With r²SCAN, we obtain for CaIrGa3Al intermetallic (Pmma) an average net Bader charge per Ca atom of 1.36 e, an average net Bader charge per Ir atom of -2.64 e, an average net Bader charge per Ga atom of -0.18 e and an average net Bader charge per Al atom of 1.80 e. Calculations on Hf2Ni3Cu2 intermetallic (C2/m) with r²SCAN yield an unscreened plasma energy of the conduction electrons of 3.73 eV, a lowest bare plasma energy over all polarisations of 2.96 eV, a first (lowest) plasmon energy of 14.83 eV, a plasmonic figure of merit −ε′/ε″ at 633 nm of 0.29, an opaque-surface solar absorptance α_sol of 38 % and a fraction of daylight transmitted by a 10-nm-thick film of 25 %. Calculations on the chromium oxide Cr2O5 (P-1) with HSE yield a calculated band gap Eg of 2.40 eV. With r²SCAN, we obtain for Mg2CrRh3 (Cmmm) a 3d-projected electron count per Cr site in the occupied bands of 4.8, a centre of gravity of the occupied Cr 3d states with respect to the Fermi energy of -2.16 eV, a 4d-projected electron count per Rh site in the occupied bands of 8.6 and a centre of gravity of the occupied Rh 4d states with respect to the Fermi energy of -2.41 eV. Calculations on SnTe3 (P4/mmm) with HSE yield a calculated band gap Eg of 0.00 eV. Calculations on SrLa2MgRh intermetallic (P4/mmm) with r²SCAN (remark: metallic, and in good metals electrons carry most of the heat) yield a Pugh ratio (K/G) of 2.03, a compressional wave velocity of 3.72 km/s, a transverse speed of sound of 2.03 km/s, a Debye velocity of 2.26 km/s, a Debye temperature θD of 208 K and a minimum lattice thermal conductivity of 0.41 W/(m K). Calculations on Mo2Co3Rh3 intermetallic (P-6m2) with r²SCAN yield a NN Mo–Co separation of 2.61 Å, a NN Co–Rh separation of 2.62 Å and a NN Mo–Rh separation of 2.64 Å. With r2SCAN+U, we obtain for the barium manganese scandium oxide Ba2MnScO6 (Fm-3m) a σ_abs/V for a small spherical nanoparticle in water at λ = 400–700 nm of 1.9 μm²/μm³ and a σ_abs/V for a small spherical nanoparticle in water at λ = 700–1350 nm of 3.3 μm²/μm³. Calculations on RhPd2Al3 intermetallic (P-3m1) with r²SCAN yield a formation energy of -0.94 eV per atom. With r²SCAN, we obtain for Sc12Co6Si (Im-3) a μ_Sc of -0.13 μ_B and a μ_Co of 0.72 μ_B. Calculations on tavorite-type LiNi(SO4)F with r2SCAN+U shifted to the HSE06 gap yield a threshold energy for direct absorption of 1 per micrometer of 5.93 eV, a calculated absorption edge offset above Eg of 0.07 eV, a threshold energy for direct absorption of 10 per micrometer of 6.32 eV, a direct absorption coefficient at 589 nm of 0.00 per μm and an ideal solar conversion efficiency of a 0.5 micron thick PV cell without phonon-assisted absorption of 0.0 %. Calculations on C8H4Cu3IN8 (C2/m) with HSE yield a calculated direct band gap of 3.07 eV, a calculated Eg (with SOC) of 2.96 eV and a calculated direct band gap with SOC of 2.96 eV. With r²SCAN, we obtain for the strontium rhodium oxide SrRhO3 (I4/mcm) a Drude plasma energy ħΩ_p of 2.13 eV, a vF,rms of 2.52 ×10⁵ m/s, a bulk resistivity × electron mean free path of 30.4 ×10⁻¹⁶ Ω m², a lowest free-carrier plasma energy of 1.80 eV, a maximum Drude plasma frequency of 2.68 eV and a ρλ product along the best axis of 21.5 ×10⁻¹⁶ Ω m². With HSE, we obtain for Zn3V4(PO4)6 (P-1) a maximum absolute local magnetic moment on V (atomic-sphere integration) of 1.51 μ_B. With r²SCAN, we obtain for Sc5CoZn4 intermetallic (P4/mmm) a d ln μ/d ln V of the magnetic moment μ of 1.28 and a bulk modulus of 84.4 GPa. Calculations on Sr2IrZn intermetallic (R3m) with r2SCAN+rVV10 yield a reflectance at 450 nm of 52 %, a reflectance at 550 nm of 43 %, a reflectance at 633 nm of 50 % and a reflectance at 650 nm of 52 %. With r²SCAN, we obtain for Zr4SiAs (P4/mcc) an interband part of Im ε(ω) at a photon energy of 3 eV of 15 and an interband part of Im ε(ω) at a photon energy of 5 eV of 11. With r²SCAN, we obtain for BaZn(SeO3)2 (P21/c) a NN Se–O separation of 1.67 Å, a NN Zn–O separation of 1.93 Å and a NN Ba–O separation of 2.69 Å. Calculations on ZrGeTeSe3 (Cmc2_1) with r2SCAN+rVV10 yield an E above hull of 71 meV/atom, an E_coh of 4.24 eV per atom, a ρ of 5.65 g/cc and a formation energy with SOC of -0.798 eV per atom. With r²SCAN, we obtain for the ytterbium aluminum oxide Yb3Al5O12 (Ia-3d) an average volume of ytterbium atoms by Bader partitioning of 11.7 Å^3, an average volume of aluminum atoms by Bader partitioning of 3.4 Å^3 and an average volume of oxygen atoms by Bader partitioning of 13.3 Å^3. With r2SCAN+rVV10, we obtain for the rubidium thallium arsenide Rb2TlAs (P2_1/m) an elastic stiffness C11 of 27.6 GPa, an elastic stiffness C12 of 8.5 GPa, an elastic stiffness C13 of 10.6 GPa, an elastic stiffness C22 of 39.5 GPa, an elastic stiffness C23 of 11.9 GPa and an elastic stiffness C33 of 23.0 GPa. Calculations on the copper gold germanide CuAuGe (P4/nmm) with r²SCAN yield a NN Au–Ge separation of 2.59 Å and a NN Cu–Ge separation of 2.65 Å. Calculations on La6TeSe3S2 (C2/m) with r2SCAN+rVV10 yield a σ_abs/V for a small spherical nanoparticle in water at λ = 400–700 nm of 33 μm²/μm³ and a σ_abs/V for a small spherical nanoparticle in water at λ = 700–1350 nm of 17 μm²/μm³. Calculations on Ca3TeO6 (R-3) with r²SCAN yield a 5s-projected electron count per Te site in the occupied bands of 0.7, a Te 5s-band center vs. VBM (occupied states) of -8.57 eV, a 5p-projected electron count per Te site in the occupied bands of 1.2, a Te 5p-band center vs. VBM (occupied states) of -4.63 eV, a 2p-projected electron count per O site in the occupied bands of 5.2 and an O 2p-band center vs. VBM (occupied states) of -1.68 eV.